Experimentally, unstrained InS (orthorhombic, Pnnm) has an electron mass of 0.4 m_e. With DFT (r2SCAN), we obtain for indium monosulfide [Pnnm, No. 58] (uniaxial [100] strain of +3%, laterally clamped) an electron effective mass m* of 0.44 m₀.
Calculations on MgTiPd$_4$ [Cmmm, No. 65] (with the lattice vectors of MgTiAu$_4$) with MS-PBEl yield a D(E) averaged from about 0.2 eV below to about 0.2 eV above E$_F$ of 0.713 states/eV per atom.